{"compound": "La3HfBi5", "space_group": "P63/mcm", "system": "Zr substituting for La, 1 in 12", "method": "optPBE-vdW", "remark": "doubtful", "density of states within about 0.4 eV of the Fermi energy [states/eV per atom]": 0.377}
{"compound": "C2Ca2Ni", "space_group": "P-3m1, No. 164", "system": "neutral Ni monovacancy (VNi), 30-atom host supercell", "method": "HSE", "density of states within about 0.4 eV of the Fermi energy [states/eV per atom]": 0.426}
{"compound": "BaSrZn2", "space_group": "R3m, No. 160", "method": "GGA-PBEsol", "density of states within about 0.4 eV of the Fermi energy [states/eV per atom]": 0.955}
{"compound": "La8As4PSe3", "space_group": "R-3m", "method": "r²SCAN", "density of states within about 0.4 eV of the Fermi energy [states/eV per atom]": 0.347}
{"compound": "AsLa4Te3", "space_group": "I4/mmm, No. 139", "system": "Cl substitutional on Te (ClTe) (site 1 of 2), with 16.7% chlorine", "method": "GGA-PBEsol", "density of states within about 0.4 eV of the Fermi energy [states/eV per atom]": 0.617}
{"compound": "Al4Ga3MgSr2", "space_group": "C222, No. 21", "method": "r²SCAN+SOC", "density of states within about 0.4 eV of the Fermi energy [states/eV per atom]": 0.240}
{"compound": "Cr5MnSi2", "space_group": "P-4m2", "method": "r²SCAN+rVV10", "density of states within about 0.4 eV of the Fermi energy [states/eV per atom]": 0.711}
{"compound": "Al2BaMg6", "space_group": "P4/mmm, No. 123", "system": "Au substitutional on Mg (AuMg) (14-fold site), with 2.08% gold", "method": "HSEsol", "density of states within about 0.4 eV of the Fermi energy [states/eV per atom]": 0.371}
{"compound": "Sr5MgZn2", "space_group": "Fmmm", "method": "HISS", "remark": "doubtful: it relaxed to a cell whose proportions differ from the given one's by over 8%", "density of states within about 0.4 eV of the Fermi energy [states/eV per atom]": 0.883}
{"compound": "AgAu3Bi4Sr4", "space_group": "P-43m, No. 215", "method": "r²SCAN", "remark": "doubtful", "density of states within about 0.4 eV of the Fermi energy [states/eV per atom]": 0.112}
{"compound": "NPtSbSr2", "space_group": "P4/mmm, No. 123", "system": "neutral Sb monovacancy (VSb), 30-atom host supercell", "method": "r²SCAN+SOC", "density of states within about 0.4 eV of the Fermi energy [states/eV per atom]": 0.260}
{"compound": "RhNiP", "space_group": "P31m", "system": "Se substituting for P (3-fold site), 1 in 9", "method": "r²SCAN", "density of states within about 0.4 eV of the Fermi energy [states/eV per atom]": 0.392}
{"compound": "CCo2MnSc", "space_group": "P4/mmm, No. 123", "method": "HSE12", "density of states within about 0.4 eV of the Fermi energy [states/eV per atom]": 0.135, "spin polarization near the Fermi level [%]": 32.10, "maximum atom-resolved spin moment [μB]": 3.225}
{"compound": "MoSe4Ta2Te2", "space_group": "P3m1, No. 156", "system": "neutral Ta antisite on the Mo site (TaMo), 36-atom host supercell", "method": "rVV10", "remark": "doubtful: the cells may differ in a second way, such as a distortion that only some of them made, so their differences needn't come from the stated change", "density of states within about 0.4 eV of the Fermi energy [states/eV per atom]": 0.623}
{"compound": "Nb3As2P", "space_group": "Imm2", "system": "neutral P-on-As antisite (site 2 of 3), 36-atom cell", "method": "GGA-PBEsol", "density of states within about 0.4 eV of the Fermi energy [states/eV per atom]": 0.267}
{"compound": "A15 AuTa3", "space_group": "Pm-3n, No. 223", "method": "HSE", "density of states within about 0.4 eV of the Fermi energy [states/eV per atom]": 0.894}
{"compound": "Au3Ga4IrLa2", "space_group": "P-4m2, No. 115", "system": "neutral Au monovacancy (VAu) (5-fold site), 30-atom host supercell", "method": "vdW-DF-cx", "density of states within about 0.4 eV of the Fermi energy [states/eV per atom]": 0.616}
{"compound": "GaRhU", "space_group": "P-62m, No. 189", "system": "Pb substitutional on Ga (PbGa), with 11.1% lead", "method": "TM", "density of states within about 0.4 eV of the Fermi energy [states/eV per atom]": 1.331, "spin polarization near the Fermi level [%]": 50.13, "cell spin magnetic moment [μB]": 16.76, "maximum atom-resolved spin moment [μB]": 1.924}
{"compound": "La2Pd4ZnAl3", "space_group": "C222", "method": "r²SCAN+SOC", "density of states within about 0.4 eV of the Fermi energy [states/eV per atom]": 0.648}
{"compound": "B2 AlIr", "system": "Ti substitutional on Al (TiAl), 1 in every 16 substituted", "method": "r²SCAN-L", "remark": "doubtful: the average over energy may be far from the value at the Fermi level itself, and can even change the other way", "density of states within about 0.4 eV of the Fermi energy [states/eV per atom]": 0.466}
{"compound": "Al3RhRu3Ti", "space_group": "P4mm, No. 99", "system": "Mn substitutional on Ti (MnTi), 1 in every 4 substituted", "method": "HISS", "density of states within about 0.4 eV of the Fermi energy [states/eV per atom]": 0.341, "spin polarization near the Fermi level [%]": 10.04, "cell spin magnetic moment [μB]": 4.726, "maximum atom-resolved spin moment [μB]": 4.255}
{"compound": "fluorite-type PtSn2", "system": "vanadium substitutional on Sn, 1 in every 16 substituted", "method": "MS2", "density of states within about 0.4 eV of the Fermi energy [states/eV per atom]": 0.371, "spin polarization near the Fermi level [%]": 11.50, "cell spin magnetic moment [μB]": 2.359, "maximum atom-resolved spin moment [μB]": 2.157}
{"compound": "BaNi4O8", "space_group": "R-3m, No. 166", "system": "W substitutional on Ni (WNi) (site 1 of 2), with 25% tungsten", "method": "MS1", "remark": "doubtful: the average over energy may be far from the value at the Fermi level itself, and can even change the other way", "density of states within about 0.4 eV of the Fermi energy [states/eV per atom]": 0.217, "spin polarization near the Fermi level [%]": 99.89}
{"compound": "Cu4MgTi", "space_group": "F-43m, No. 216", "system": "Hf substitutional on Ti (HfTi), 1 in every 4 substituted", "method": "HSE", "density of states within about 0.4 eV of the Fermi energy [states/eV per atom]": 0.424}
{"compound": "La2MgY", "space_group": "C2/m, No. 12", "system": "Cd substitutional on Mg (CdMg), 1 in every 8 substituted", "method": "r²SCAN+SOC", "density of states within about 0.4 eV of the Fermi energy [states/eV per atom]": 1.175}
{"compound": "Cu5Rh", "space_group": "Pm, No. 6", "method": "WC", "density of states within about 0.4 eV of the Fermi energy [states/eV per atom]": 0.576}
{"compound": "A15 IrMo3", "method": "DFT-LDA", "density of states within about 0.4 eV of the Fermi energy [states/eV per atom]": 1.063}
{"compound": "Ca6LaTe8", "space_group": "I4/mmm, No. 139", "system": "neutral La interstitial (La_i), 30-atom host supercell", "method": "TM", "density of states within about 0.4 eV of the Fermi energy [states/eV per atom]": 0.170}
{"compound": "Ni2SnY5", "space_group": "Fmmm, No. 69", "method": "TM", "density of states within about 0.4 eV of the Fermi energy [states/eV per atom]": 1.081}
{"compound": "In3Te4", "space_group": "R-3m, No. 166", "system": "Ti substitutional on In (TiIn) (site 2 of 2), 1 in every 12 substituted", "method": "r²SCAN", "density of states within about 0.4 eV of the Fermi energy [states/eV per atom]": 0.290}
{"compound": "CuTi3Zn2", "space_group": "P4/mmm, No. 123", "system": "neutral Ti monovacancy (VTi) (next to 4 Cu, 4 Ti and 4 Zn), 24-atom host supercell", "method": "HSE", "density of states within about 0.4 eV of the Fermi energy [states/eV per atom]": 0.798}
{"compound": "Hf2Se3", "space_group": "R-3, No. 148", "system": "neutral Hf monovacancy (VHf) (site 1 of 3), 30-atom host supercell", "method": "GGA-PBEsol", "density of states within about 0.4 eV of the Fermi energy [states/eV per atom]": 0.380}